Calculations on PbSrBaF6 in Imm2 with PBEsol yield a cell volume per atom of 17.5 Å3/atom. With MACE-MPA-0 (machine-learned potential), we obtain for a Ti3CN2(100) slab in P4/nmm (7.5 Å thick) a γ_surf of 2.88 J m⁻².